{"formula": "La6InSn2", "sg": "P-62m", "case": "(10-10) surface, 22.6 Å film", "xc": "SG4", "DOS near EF (about ±0.2 eV) [states/eV per atom]": 1.504}
{"formula": "HfZrCN", "sg": "P3m1, trigonal", "case": "(11-20) surface, film 6.4 angstroms in thickness", "xc": "PBEsol", "E_surf [J m⁻²]": 3.07}